crystal, symmetry, expt., theory, result
V₂ZrS₅, P1̄, -, r2SCAN+rVV10, density 3.83 g/cm3; energy above the lowest-energy combination of other phases 47 meV per atom; cohesive energy of the solid 5.32 eV atom⁻¹; total DOS at the Fermi energy 0.22 per eV per atom
arsenic(III) telluride (As₂Te₃), R3̄c, "As2Te3 (monoclinic, C2/m): density = 6.25 g/cm³", r2SCAN+D4, density 5.93 g/cm3; total DOS at the Fermi energy 0.066 per eV per atom